Computed values

When SrCaO2 (R-3m) is calculated with mTASK, the reciprocal of the direction-averaged inverse hole effective mass is 0.990 m₀.

When CsKScBiS4 (P2/m) is calculated with DFT (r2SCAN), the reciprocal of the direction-averaged inverse hole effective mass is 0.829 m₀.

We ran DFT (r2SCAN) on Cs2Ag2TiS4 (C222) and found that its reciprocal of the direction-averaged inverse hole effective mass is 0.862 m₀.

We ran r2SCAN+D3(BJ)-ATM+SOC on BeCdZn2Se4 (R3m) and found that its reciprocal of the direction-averaged inverse hole effective mass is 0.375 m₀.

When InGa3Al3N7 (R3m) is calculated with DFT (r2SCAN), the reciprocal of the direction-averaged inverse hole effective mass is 0.674 m₀.

We ran v2-sregTM on BSi2P (I-42d) and found that its reciprocal of the direction-averaged inverse hole effective mass is 0.298 m₀.

We ran DFT (r2SCAN) on NaCa2BiO (P4/mmm) and found that its reciprocal of the direction-averaged inverse hole effective mass is 0.158 m₀.

When KNaYScSe4 (P2/m) is calculated with AM05, the reciprocal of the direction-averaged inverse hole effective mass is 0.398 m₀.

We ran DFT (r2SCAN) on Ca8N2Sb2TeSe (Amm2) and found that its reciprocal of the direction-averaged inverse hole effective mass is 0.319 m₀.

When calcium zirconate (R-3) is calculated with DFT (r2SCAN) (remark: doubtful), the reciprocal of the direction-averaged inverse hole effective mass is 2.517 m₀.

When Ga2In2TeS3Se2 (P1) is calculated with DFT (PBEsol) (remark: doubtful), the reciprocal of the direction-averaged inverse hole effective mass is 1.079 m₀.

We ran DFT (LDA) on BaMgZnSe3 (Cmcm) and found that its reciprocal of the direction-averaged inverse hole effective mass is 0.417 m₀.

We ran DFT (PBEsol) on La3NOSe2 (C2/m) and found that its reciprocal of the direction-averaged inverse hole effective mass is 1.349 m₀ and its highest zone-center phonon frequency of the computed cell is 529.0 cm⁻¹.

We ran r2SCAN+D4 on Ga2BiAsO8 (Cmmm) and found that its reciprocal of the direction-averaged inverse hole effective mass is 1.528 m₀.

We ran PBEsol+U on ScLiO2 (R-3m) (remark: doubtful) and found that its reciprocal of the direction-averaged inverse hole effective mass is 1.110 m₀.

We ran DFT (r2SCAN) on AgZnGaS3 (Cm) (remark: doubtful) and found that its reciprocal of the direction-averaged inverse hole effective mass is 1.141 m₀.

We ran DFT (r2SCAN) on LuIn3O4F4 (P1) (remark: doubtful) and found that its reciprocal of the direction-averaged inverse hole effective mass is 1.627 m₀.

We ran DFT (r2SCAN) on Pd2Cl5F3 (Cm) (remark: doubtful) and found that its reciprocal of the direction-averaged inverse hole effective mass is 3.186 m₀.

We ran DFT (r2SCAN) on Zn5S2SeTe2 (Cm) (remark: doubtful) and found that its reciprocal of the direction-averaged inverse hole effective mass is 0.304 m₀.

When ZrSiC2 (P63mc) is calculated with DFT (r2SCAN), the reciprocal of the direction-averaged inverse hole effective mass is 0.834 m₀.

When Au2HgSiS3Te (Cm) is calculated with r2SCAN+D3(BJ)-ATM (remark: doubtful: it relaxed to a cell whose proportions differ from the given one's by over 8%), the reciprocal of the direction-averaged inverse hole effective mass is 0.457 m₀.

We ran DFT (PBEsol) on Cs2InGaSe4 (C2) and found that its reciprocal of the direction-averaged inverse hole effective mass is 1.173 m₀, its Voigt–Reuss–Hill shear modulus is 6.12 GPa, its Hill Young's modulus EH is 15.81 GPa, its highest zone-center phonon frequency of the computed cell is 259.2 cm⁻¹, its mixing enthalpy with respect to C2/c CsGaSe2 and C2/c CsInSe2 is 4.483 meV per atom and its Poisson's ratio νH in the Hill approximation is 0.291.

We ran rev-vdW-DF2 on CdAt2 (I-42d) and found that its reciprocal of the direction-averaged inverse hole effective mass is 0.443 m₀, its Voigt–Reuss–Hill shear modulus is 5.36 GPa, its Hill Young's modulus EH is 13.82 GPa, its C11 is 14.98 GPa, its C12 is 7.49 GPa and its C13 is 9.73 GPa.

We ran rVV10 on BiPS2I2 (Pm) (remark: doubtful) and found that its reciprocal of the direction-averaged inverse hole effective mass is 0.923 m₀.